Task: estimate the r²SCAN result for Zr2ON2 in P1.
Answer: mh* at 17° from [11−1] 1.3 m_0, hole effective mass at 19° from the normal to the ac plane 1.5 m_0 and mh* at 6° from [101] 3.2 m_0

Q: What does r²SCAN give for LaNdS2F2 in P4mm?
A: The mh* (ab plane) is 1.3 m_0 and the hole effective mass along the c axis is 1.5 m_0.

Task: estimate the r²SCAN result for K4Ti3S14 in C2/c.
Answer: hole eff. mass (16° from bc-plane normal) 0.48 m_0, hole mass 16° off the c-axis 4.0 m_0 and hole eff. mass (b direction) 9.3 m_0

Q: What does r2SCAN+rVV10 give for CsK2Au3P2 in R-3m?
A: The mh* (ab plane) is 0.59 m_0 and the hole effective mass along the c axis is 0.82 m_0.

Q: What does r2SCAN+rVV10 give for MgAl2Se4 in I-42m?
A: The mh* (ab plane) is 0.74 m_0 and the hole effective mass along the c axis is 7.9 m_0.

Task: estimate the r²SCAN result for M-type YTaO4.
Answer: hole effective mass at 13° from the c* axis 1.2 m_0, mh* (13° from a) 3.2 m_0 and hole eff. mass (b direction) 6.4 m_0

Q: What does r²SCAN give for Sr3Ir2H12 in P-3m1?
A: The mh* (ab plane) is 9.8 m_0 and the hole effective mass along the c axis is 7.6 m_0.

Q: What does r²SCAN give for Ga2MoO6 in P4_2/mnm?
A: The mh* (ab plane) is 1.6 m_0 and the hole effective mass along the c axis is 2.3 m_0.

Task: estimate the r2SCAN+rVV10 result for CsAuI2Br in I4/mmm.
Answer: mh* (ab plane) 0.13 m_0 and hole effective mass along the c axis 1.8 m_0

Task: estimate the r2SCAN+U result for RbCeCoO4 in P2_1/m.
Answer: hole effective mass along the a axis 4.9 m_0 and hole eff. mass (b direction) 23 m_0

Task: estimate the r²SCAN result for CuSc2B4O10 in P2_1/c.
Answer: hole eff. mass (b direction) 48 m_0

Task: estimate the r²SCAN result for Sr2HgOsO6 in R3.
Answer: mh* (ab plane) 12 m_0 and hole effective mass along the c axis 16 m_0

Q: What does r2SCAN+rVV10 give for Cd3In2Cl8 in C2/m?
A: The hole eff. mass (9° from bc-plane normal) is 1.2 m_0, the hole eff. mass (b direction) is 3.0 m_0 and the hole mass 9° off the c-axis is 3.3 m_0.

Task: estimate the r²SCAN result for NaY(CO3)F2 in Pnma.
Answer: hole effective mass along the a axis 1.6 m_0

Q: What does r2SCAN+rVV10 give for BaYAgTe3 in C2/m?
A: The hole eff. mass (b direction) is 0.20 m_0, the hole mass 7° off the c-axis is 0.75 m_0 and the hole eff. mass (7° from bc-plane normal) is 2.4 m_0.

Task: estimate the r2SCAN+rVV10 result for NaVO2(IO3)2·H2O in P21.
Answer: hole eff. mass (b direction) 7.0 m_0, mh* at 5° from [101] 10 m_0 and mh* at 6° from [10−1] 31 m_0